{"compound": "MgIn2Te4", "space_group": "R-3m", "system": "at 300 K", "method": "r2SCAN+rVV10", "median speed of the phonons responsible for heat conduction along the easiest heat-flow direction [km/s]": 1.2, "median phonon lifetime (heat-carrying modes, κ_max direction) [ps]": 22}
{"compound": "tungsten(IV) telluride", "space_group": "R3m, #160", "system": "temperature: 600 K", "method": "r2SCAN+rVV10", "median speed of the phonons responsible for heat conduction along the easiest heat-flow direction [km/s]": 1.8, "median phonon lifetime (heat-carrying modes, κ_max direction) [ps]": 22}
{"compound": "SnCa2Br6", "space_group": "P-31m, #162", "system": "temperature: 300 K", "method": "r2SCAN+rVV10", "median speed of heat-carrying phonons along the lowest-κ direction [km/s]": 0.73, "κ-weighted median phonon lifetime for transport along the least conductive direction [ps]": 6.0}
{"compound": "Ga5P3Se2S", "space_group": "Pmm2, #25", "system": "temperature: 300 K", "method": "r2SCAN", "median speed of heat-carrying phonons along the lowest-κ direction [km/s]": 1.7, "κ-weighted median phonon lifetime for transport along the least conductive direction [ps]": 68}
{"compound": "Cr2MnNa2Se6", "space_group": "C2/m, #12", "system": "temperature: 300 K", "method": "r2SCAN", "median speed of the phonons responsible for heat conduction along the easiest heat-flow direction [km/s]": 2.0, "median phonon lifetime (heat-carrying modes, κ_max direction) [ps]": 7.0}
{"compound": "MnGeTeO6", "space_group": "P-31c, #163", "system": "temperature: 300 K", "method": "r2SCAN+U", "median speed of the phonons responsible for heat conduction along the easiest heat-flow direction [km/s]": 2.9, "median phonon lifetime (heat-carrying modes, κ_max direction) [ps]": 12}
{"compound": "Gd2S3", "space_group": "Pnma", "system": "at 300 K", "method": "r2SCAN", "median speed of heat-carrying phonons along the lowest-κ direction [km/s]": 1.8, "κ-weighted median phonon lifetime for transport along the least conductive direction [ps]": 12}
{"compound": "FeCoCs2S4", "space_group": "Fddd, #70", "system": "temperature: 300 K", "method": "r2SCAN+rVV10", "remark": "These force constants put the top of the spectrum at 387 cm⁻¹, where frozen waves give 444, so the fit is doubtful", "median speed of heat-carrying phonons along the lowest-κ direction [km/s]": 1.1, "κ-weighted median phonon lifetime for transport along the least conductive direction [ps]": 7.3}